First-principles data

Crystal	Space group	Case	experimental value	Method	Remark	Result
manganosite (MnO)	-	(100) surface	-	the study of adsorption in HSE06+D4 (starting from r2SCAN's structures)	-	HSE06-D4 adsorption energy of CO -0.31 eV; HSE06-D4 adsorption energy of H2O -0.54 eV; CO adsorption energy minus H2O adsorption energy using HSE06 with Grimme's D4 dispersion correction 0.24 eV
Sc2NiAl8	P4/mmm	(100) surface, no spin	-	r2SCAN	-	surface energy γ 1.5 J m⁻²
K3TeCl	P21/m	-	-	r2SCAN+rVV10	-	modulus of rigidity 7 GPa; Young's modulus of elasticity 19 GPa
cubic Nb2OsTc	Fm-3m, No. 225	-	-	r2SCAN	-	enthalpy of formation -0.3 eV atom⁻¹
Tm4Ge3Si	Pmm2	-	-	r2SCAN	-	enthalpy of formation -0.9 eV atom⁻¹
tetragonal BaO12Sr3Ti4	I4mm, No. 107	Pt_Ti	-	r2SCAN, against HSE06's band edges	-	donor ionisation energy (EC − ED) 2.54 eV; acceptor CTL w.r.t. VBM 3.22 eV; min(ET − EV, EC − ET) for the deepest defect level 0.80 eV; peak emission energy Eem of the defect 1.93 eV; classical capture barrier 1.51 eV
(100)-oriented orthorhombic AlCoSc surface	Amm2, No. 38	-	-	RPBE	on the Sc side of (100), next to Al, Co and Sc	final-state energy EFS for N2 dissociation (adjacent fragments, RPBE) -1.98 eV
A15 Mo3Si	Pm-3n	(100) surface	-	r2SCAN	-	work function 4.3 eV
monoclinic O3SbSr	P2_1/c, No. 14	-	-	HSE06	-	computed minimum direct band gap 2.87 eV; computed SOC-corrected band gap 1.97 eV
rhombohedral As2Pb3	R-3m, No. 166	-	-	r2SCAN+rVV10	-	layer exfoliation energy 35.55 meV/Å^2
monoclinic Ag16Hg7Se32Sn8Ta	Cm, No. 8	-	-	r2SCAN+rVV10	-	volumetric mass density 6.40 g/cm^3; ΔE vs. competing phases 52 meV atom⁻¹; E_coh per atom 3.05 eV atom⁻¹; density of states at the Fermi level 0.00 per eV per atom
tetragonal O25Ta9V	I-4, No. 82	-	-	HSE06	-	computed E_gap 4.1 eV
hexagonal Ru12Si7U2	P-6, No. 174	-	-	r2SCAN	-	net magnetic moment μ 0.0 μ_B/atom
BN	F-43m	-	density = 3.487 g/cm³ (c-BN, 298 K), cohesive energy = 6.5 eV per atom (cubic, corrected for zero-point energy)	r2SCAN	-	volumetric mass density 3.50 g/cm^3; ΔE vs. competing phases 59 meV atom⁻¹; E_coh per atom 6.81 eV atom⁻¹
(110)-oriented cubic pyrochlore Ge2O7Sc2 surface	-	-	-	r2SCAN+rVV10	-	EA (semi-local DFT) 2.94 eV; semilocal ionisation potential IP = E_vac − EV 7.21 eV
rhombohedral Bi3O3S	R-3, No. 148	-	-	r2SCAN	-	volumetric mass density 8.31 g/cm^3; ΔE vs. competing phases 124 meV atom⁻¹; E_coh per atom 3.54 eV atom⁻¹; density of states at the Fermi level 0.25 per eV per atom
orthorhombic AlBTa	Cmcm, No. 63	-	-	r2SCAN	-	compression modulus 207 GPa
monoclinic Hg3S2Te	Cc, No. 9	-	-	r2SCAN	-	volumetric mass density 7.61 g/cm^3; ΔE vs. competing phases 38 meV atom⁻¹; E_coh per atom 1.77 eV atom⁻¹
(110)-oriented cubic As7Ga8Sb surface	F-43m, No. 216	-	-	the study of adsorption in HSE06 (starting from r2SCAN's structures)	on one of two sides that nearly tie	E_ads of CO (HSE06) -0.23 eV
monoclinic Ag16F56Ga7InMg8	C2/m, No. 12	-	-	r2SCAN	-	net magnetic moment μ 0.0 μ_B/atom
2-MnP4	-	-	-	r2SCAN	-	enthalpy of formation -0.3 eV atom⁻¹
(110)-oriented cubic Al7GaLa8O24 surface	Pm-3m, No. 221	-	-	HSE06, as a correction to r2SCAN	-	HSE06 electron affinity 2.13 eV; HSE06 ionization potential 6.99 eV
Ti5O	C2/c	(310) surface	-	r2SCAN	-	surface energy γ 2.3 J m⁻²
cubic MgMo2O4	Fd-3m, No. 227	-	-	r2SCAN	-	net magnetic moment μ 0.0 μ_B/atom
monoclinic Ge4Ta3Zr2	P2_1/c, No. 14	-	-	r2SCAN+rVV10	-	volumetric mass density 10.86 g/cm^3; ΔE vs. competing phases -54 meV atom⁻¹; E_coh per atom 6.62 eV atom⁻¹; density of states at the Fermi level 0.33 per eV per atom
BaZnP2O7	P-1	-	-	r2SCAN+rVV10	-	enthalpy of formation -2.7 eV atom⁻¹
(001)-oriented tetragonal IrLaSc surface	P4/nmm, No. 129	-	-	r2SCAN+rVV10	-	surface energy γ 1.2 J m⁻²
PrPt2Si	Pnma	-	-	r2SCAN	-	enthalpy of formation -1.1 eV atom⁻¹
monoclinic Mo5Nb2W5	C2/m, No. 12	-	-	r2SCAN	-	enthalpy of formation -0.1 eV atom⁻¹
Ag2InGaTe2Se2	C2	interstitial Mg	-	r2SCAN+rVV10, against HSE06's band edges	-	donor ionisation energy (EC − ED) 0.21 eV; min(ET − EV, EC − ET) for the deepest defect level 0.26 eV
Ho3Rh9Sn3Si2	P-62m	-	-	r2SCAN	-	enthalpy of formation -0.9 eV atom⁻¹
AgSbTeO2F6	P21/c	-	-	r2SCAN	-	net magnetic moment μ 0.0 μ_B/atom